Q: What does EAM (force field) give for Pt3AgAu [Cm] (R3m order)?
A: The ΔE vs. Cm order is 9.387 meV/atom.

Task: estimate the rev-vdW-DF2 result for WOF4 [C2/c] (remark: doubtful: it includes the strain energy of another functional's geometry).
Answer: E_form -2.58 eV/atom
In the lab, WOF4 (C2/m) shows a formation enthalpy of -1394.4 kJ/mol (298.15 K).

Q: What does DFT (LDA) give for HgS [P4_2/mnm] (remark: doubtful: it includes the strain energy of another functional's geometry)?
A: The relative energy vs. the R3m polymorph is 34.05 meV/atom.

Task: estimate the r²SCAN+D3(BJ)-ATM result for AgAl2S4 [P-42m] (+1.5% biaxial strain in the (001) plane).
Answer: density of states N(E) averaged over approximately EF ± 0.2 eV 0.649 states/eV per atom, strain energy 2.893 meV/atom and average of the two in-plane principal stresses (tension taken as positive) 1.293 GPa